Q: What does HISS give for O-site N in anatase (titanium dioxide) (net spin 0 μB at charge +1 and 1 μB at charge 0, in a metastable form at charge +1) (remark: one charge is never the lowest (negative U); a lower electronic state was found; the host also self-traps holes; such values missed their lab check)?
A: The E_opt (vertical), hole photoionization to the valence band from charge +1 is 2.18 eV.

Q: What does HISS give for a Hf monovacancy neighboring an O monovacancy in monoclinic hafnium oxide (on the O site with 3 Hf neighbours at a mean 2.08 Å, net spin 0 μB at charge -2 and 1 μB at charge -3, in a metastable form at charge -3) (remark: such values missed their lab check)?
A: The Franck-Condon photoionization energy for electron release from charge -3 is 2.23 eV.

Task: estimate the HISS result for H in an interstitial position neighboring H in an interstitial position in β-silicon nitride (net spin 1 μB at charge -1 and 0 μB at charge -2, in a metastable form at charge -2) (remark: one charge is never the lowest (negative U); a lower electronic state was found; the pair isn't bound at some charges; such values missed their lab check).
Answer: Franck-Condon photoionization energy for electron release from charge -2 2.70 eV and photon energy of vertical emission on hole capture at charge -2, if radiative 3.92 eV

Q: What does HSE06 hybrid DFT give for Hf-site Sb in HfZrO4 (HZO) in Pc (net spin 1 μB at charge -4 and 0 μB at charge -5) (remark: one charge is never the lowest (negative U); the same atoms are lower as another defect; an unsure charge correction; such energies were too low in their lab check)?
A: The Franck-Condon photoionization energy for electron release from charge -5 is 2.04 eV.